Task: estimate the r²SCAN+U result for Ni(VO)2(PO4)2·4H2O (space group I4/m, tetragonal).
Answer: density 2.91 g/cc and formation energy ΔE_cp relative to the most competing phases -6 meV atom⁻¹

Task: estimate the r2SCAN result for CoSi3P3 (space group P21, monoclinic).
Answer: modulus of rigidity (G) 103 GPa and Young's modulus E 243 GPa

Task: estimate the r2SCAN result for a Mn9Fe4Ga11(210) slab (space group Cmmm, orthorhombic).
Answer: specific surface energy 1.3 J/m²

Q: What does a model fitted to full electron-phonon transport (PBEsol, on bands fitted to HSE06's) give for ordered Ga0.75Al0.25P (space group I-42m, tetragonal) (carriers: electrons)?
A: The optimal orientation-averaged n-type S²σ from a model fitted to full e-ph matrix elements is 38 μW/(cm K²).

Q: What does r2SCAN give for Mg3FeAl9Si5 (space group P-62m)?
A: The formation energy per atom is -0.1 eV/atom.

Q: What does HSE06 give for Ag2MgIn2S5 (space group C2221)?
A: The calculated bandgap energy is 1.9 eV.

Task: estimate the r2SCAN result for CuNb3O8 (space group P21/c, monoclinic).
Answer: modulus of rigidity (G) 55 GPa and Young's modulus E 146 GPa

Q: What does HSE06 give for Ag2PbTeS2 (space group Imm2, orthorhombic)?
A: The calculated minimum direct energy gap is 0.13 eV and the calculated band gap in the presence of spin-orbit coupling is 0.14 eV.